First-principles data

- PtNiGeSi (space group P4mm): LDA near-Fermi-level density of states (DOS, window half-width ≈ 0.2 eV) 0.246 states/eV per atom, mean carrier speed at the Fermi energy 6.084 10⁵ m/s
- Bi3Se4 (space group R-3m), P = 2 GPa: HSE06+D3(BJ) near-Fermi-level density of states (DOS, window half-width ≈ 0.2 eV) 0.314 states/eV per atom
- Au2Mg (space group P63/mmc): PBEsol near-Fermi-level density of states (DOS, window half-width ≈ 0.2 eV) 0.301 states/eV per atom
- FePS4 (space group C2/m), on the lattice of FePSe4: LDA near-Fermi-level density of states (DOS, window half-width ≈ 0.2 eV) 0.544 states/eV per atom, near-EF spin polarization -93.00 %, highest spin moment of any atom 1.037 μB
- Pb2CdNSb (space group P4/mmm): LDA near-Fermi-level density of states (DOS, window half-width ≈ 0.2 eV) 0.270 states/eV per atom
- La3Mg4Lu (space group P4/mmm), +2.25% biaxial strain in the (001) plane: HSE06 near-Fermi-level density of states (DOS, window half-width ≈ 0.2 eV) 0.974 states/eV per atom, energy relative to the unstrained structure 3.705 meV atom⁻¹, average in-plane stress (σxx + σyy)/2 (tensile > 0) 0.684 GPa
- NaFe2Sb2 (space group I4/mmm), +1.6% [100] uniaxial strain, lateral dimensions fixed: PBEsol near-Fermi-level density of states (DOS, window half-width ≈ 0.2 eV) 0.486 states/eV per atom, near-EF spin polarization 4.85 %, highest spin moment of any atom 2.053 μB, energy relative to the unstrained structure 0.811 meV atom⁻¹, applied uniaxial stress (σ > 0 for tension) 1.069 GPa
- WV2Se4Te2 (space group P3m1), nonmagnetic calculation: LDA near-Fermi-level density of states (DOS, window half-width ≈ 0.2 eV) 0.944 states/eV per atom